1. clean InP(110) slab, surface In atom (bonded to 3 P, and to O of the adsorbate; 2.5 Å below the adsorbate-free surface's top heavy atom) beside intact adsorbed O2, areal coverage of 0.68 per square nanometer: PBEsol ΔSCF on r2SCAN+rVV10 geometries (remark: its lab check passed, but had no case like this; a bond of the surface opens) In 3d5/2 CLS relative to the substrate component 0.13 eV
2. hydroxyl-terminated bixbyite In2O3(111) with 3.4 bridging OH groups per square nanometer, surface In atom (bonded to 5 O, and to O of the adsorbate; 1.3 Å below the adsorbate-free surface's top heavy atom; one of 3 alike) beside the adsorbed product of the step OH* + H2O2 → OOH* + H2O, areal coverage of 0.56 per square nanometer: r2SCAN ΔSCF on r2SCAN+rVV10 geometries (remark: the product may have lower forms) In 3d5/2 CLS relative to the substrate component 0.44 eV, initial-state component of the In 3d5/2 binding energy shift with respect to the substrate line 0.29 eV, relaxation contribution to the In 3d5/2 chemical shift with respect to the substrate peak 0.15 eV